Q: What does RPBE give for O vacancy near the amorphous HfO₂/amorphous In₃GaZn₂O₈ interface (1.4 Å into the amorphous HfO2 from interface 2, total charge 0, reaction: the O vacancy + H2 → 2 H on its cations) (remark: one path at one site in one model; the H2 is bound to the site; the start is hardly a minimum; not checked against measurements)?
A: The forward activation energy is 0.05 eV and the energy change of the reaction (products minus reactants) is -1.05 eV.

Task: estimate the optB88-vdW//r2SCAN+rVV10 result for the reaction AcOH → OAc* + H* (by O-H scission; AcOH = acetic acid) on clean (0001) surface of ruthenium (1.01 nm² surface unit cell) (remark: not checked against measurements).
Answer: energy of the adsorbed products relative to the separated reactants, with surface annealing -1.94 eV

Task: estimate the CCSD(T)//ωB97X-D3(BJ) result for the gas-phase dissociative electron attachment e⁻ + CHF2CF2 → CHF2 + CF2⁻ (parent molecule: 1,1,2,2-tetrafluoroethyl radical) (remark: not checked against measurements).
Answer: E_th (thermochemical, 0 K) 2.13 eV

Task: estimate the HSE06 hybrid DFT result for Ga on Al's site in α-Al2O3 (R-3c) (net spin 1 μB at charge +1 and 0 μB at charge 0) (remark: such energies were too low in their lab check).
Answer: vertical optical emission energy, conduction band to defect, charge +1 before capture 6.33 eV and vertical photoionisation energy for hole release from charge state +1 1.78 eV

Task: estimate the ωB97X-D3(BJ) result for the gas-phase abstraction MoO2I2 + H → MoO2I + HI.
Answer: S(products) − S(reactants) at 298 K and 1 bar 59.0 J/(mol K) and ΔZPE_rxn 9.9 kJ mol⁻¹

Task: estimate the DD-PBE0 result for oxygen vacancy in amorphous In–Ga–Zn–O (In:Ga:Zn = 2:3:1) (174-atom model no. 4, E_F = E_CBM, chemical potential from ½O₂) (remark: a learned potential made the glass; not checked against measurements).
Answer: formation energy at the most stable site in charge state 0 2.61 eV

Q: What does rev-vdW-DF2//r2SCAN+rVV10 give for the etch reaction ScF3(s) + CO(g) → ScF3(CO)(g) of bulk ScF₃ crystal (Pm-3m) (remark: only r2SCAN+rVV10 has a lab check's verdict)?
A: The energy of the overall reaction per atom removed is 2.68 eV.

Task: estimate the r2SCAN meta-GGA result for the Ti_Hf-Oᵢ complex in monoclinic HfO₂ (P2₁/c) (charge +2, atom: Hf with 8 O at 2.06 to 2.70 Å, 2.7 Å from the defect).
Answer: ground-state Bader charge of Hf 2.67 e and change in Hf Bader charge relative to the perfect crystal 0.02 e

Q: What does r2SCAN+rVV10 give for the etch step (*O)3Si(SH) + H2O(g) → (*O)3Si(OH) + H2S(g) (H2O replacing SH) on α-cristobalite SiO2(101) with 4.9 single silanols per nm² (1.63 nm² cell)?
A: The newly formed Si–O bond distance in the product state is 1.63 Å.

Task: estimate the RPBE//rev-vdW-DF2 result for the reaction 4 IrSi(s) + SiH4(g) → Ir4Si5(s) + 2 H2(g) (remark: not checked against measurements).
Answer: ΔE_elec of reaction -0.53 eV, reaction free energy at 200 °C with each gas at 1 bar -0.94 eV, reaction free energy at 300 °C with each gas at 1 bar -1.02 eV and reaction free energy at 400 °C with each gas at 1 bar -1.10 eV

Task: estimate the DFT (PBEsol) result for cubic MgO (Fm-3m) (shear plane (111), shear direction [-1-12], remaining stresses zero) (remark: not checked against measurements; in r2SCAN an instability sets in before the peak).
Answer: engineering shear strain at peak shear stress 28 %

Task: estimate the detailed balance with unit sticking on rev-vdW-DF2 result for N2 adsorbed on Co/Si-terminated CoSi(100) (remark: this method missed its lab check on binding energies).
Answer: log₁₀ of the desorption rate coefficient in s⁻¹ at 200 °C 5.4, log₁₀ of the desorption rate coefficient in s⁻¹ at 300 °C 7.1 and log₁₀ of the desorption rate coefficient in s⁻¹ at 400 °C 8.3

Q: What does r2SCAN meta-GGA give for an O atom (bonded to 2 In and 2 Zn; 2.70 Å from the defect) at an O vacancy (charge 0; the missing O was bonded to 3 In; nearest metals In at 1.8 Å, In at 1.9 Å, In at 2.5 Å, In at 3.2 Å and Zn at 3.5 Å) in a-In–Ga–Zn–O with cation ratio In:Ga:Zn = 2:1:2 (remark: such values missed their lab check; a learned potential made the glass)?
A: The ¹⁷O quadrupolar coupling constant C_Q is -1.77 MHz and the EFG asymmetry parameter η is 0.81.

Task: estimate the DD-PBE0 on HSE06 geometries result for the O_N-Fᵢ complex in GaN (charge +1, spin 1/2, about C1 symmetry, nucleus: N with 4 Ga at 1.93 to 1.96 Å, 2.77 Å from the atom with the most spin) (remark: this charge is never the stable one).
Answer: isotropic ¹⁴N hfcc 12.0 MHz, axial part b of the ¹⁴N hyperfine interaction (A∥ = a_iso + 2b) 4.13 MHz, ¹⁴N nuclear quadrupole coupling constant 0.21 MHz and N↑ − N↓ in the atom's Voronoi cell 0.075 electrons

Task: estimate the ωB97M-V//r2SCAN+rVV10 result for the reaction La* + 3 F* + 2 CH3COOH(g) → La vacancy + LaF(CH3COO)2(g) + 2 HF(g) at a top La atom (originally bonded to 9 F) on LaF3(0001) (1.33 nm² cell) (remark: r2SCAN+rVV10 missed its lab check on which materials etch).
Answer: energy of the overall reaction per atom removed 6.11 eV

Task: estimate the PBEsol on r2SCAN geometries result for an extra Y atom in amorphous Ti42C17N41 (relaxed from the largest voids, mean over sites) (remark: not checked against measurements; a learned potential made the glass).
Answer: solution energy with bulk yttrium as the reference state -3.45 eV